Computed values

TiFeH<sub>2</sub> (Cmmm, No. 65); rSCAN (remark: doubtful); density of electronic states g(E) within roughly 0.2 eV on either side of the Fermi level 0.622 states/eV per atom
ordered Zr<sub>0.5</sub>Ti<sub>0.5</sub>N (P-6m2, No. 187), (0001)-plane biaxial strain: -0.75%; DFT-PBEsol (remark: without LO-TO splitting); highest optical phonon frequency at Γ 683 cm^-1